Computed values

orthorhombic As4 Ba3 [Fdd2, orthorhombic]
functional: r²SCAN+rVV10
E(VB) − E(VB−1): 0.19 eV

rhombohedral Cr8 Cu1 Fe2 Ni1 S16 [R3m, rhombohedral]
functional: r²SCAN shifted to the HSE06 gap
calculated absorption edge offset above E_g: 0.16 eV
direct absorption onset at α = 10 μm⁻¹: 1.07 eV
589 nm absorption coefficient due to k-conserving transitions: 41 per μm
η_max of an ideal 0.5 μm thick solar cell (direct transitions only): 25.0 %